Computed values

## bare TiN(100), surface Ti atom (bonded to 5 N, and to Zn of the adsorbate; 0.1 Å below the adsorbate-free surface's top heavy atom) beside the adsorbed product of the step ZnEt* → Zn* + Et* (earlier: ZnEt2 dissociates at its bond to Et), coverage 0.86 per nm²
RPBE ΔSCF on r²SCAN+rVV10 geometries results
remark: its lab check passed, but had no case like this; its calibration, in a metal, may not carry over; the product may have lower forms
Ti 2p3/2 core-level binding energy relative to E_F (calibrated against one experimental peak): 454.78 eV

## anatase TiO₂(001) hydroxylated to 4.7 terminal OH groups/nm², surface Ti atom (bonded to 6 O; 1.5 Å below the adsorbate-free surface's top heavy atom) beside intact adsorbed SiF4, coverage 0.78 per nm²
PBEsol ΔSCF on r²SCAN+rVV10 geometries results
remark: its lab check passed, but had no case like this; the real surface's full reconstruction is left out; its calibration, in a metal, may not carry over; less sure for a transition metal in a compound
Ti 2p3/2 binding energy (referenced to the vacuum level of the adsorbate-free surface, calibrated to one measured line): 463.00 eV

## pristine C54 TiSi₂(001), surface Ti atom (bonded to 8 Si, and to C of the adsorbate; 0.1 Å above the adsorbate-free surface's top heavy atom) beside intact adsorbed BMe3, coverage 0.64 per nm²
r²SCAN ΔSCF on r²SCAN+rVV10 geometries results
remark: its lab check passed, but had no case like this; the thin slab distorts; the surface is metastable, as it has a lower form; its calibration, in a metal, may not carry over; a bond of the surface opens
Ti 2p3/2 core-level binding energy relative to E_F (calibrated against one experimental peak): 454.14 eV

## HfO₂ (amorphous) contacted on both sides by TiN(001), Ti atom (bonded to 1 O at 2.01 Å and 5 N at 2.05 to 2.14 Å; bonded to the added O; in the electrode's outer plane) at interstitial O (1.9 Å into the amorphous HfO2 from the electrode's outer plane) in a stack
r²SCAN ΔSCF results
remark: atoms' shifts narrowly missed their lab check; one small model of the interface; the stack has a lower, rebuilt form; includes a wider rearrangement of the stack; atoms move off their sites
Fermi-level-referenced Ti 2p3/2 binding energy (calibrated with one measured line): 455.19 eV
Ti 2p binding energy shift with respect to the average peak position within the electrode without the defect: 0.01 eV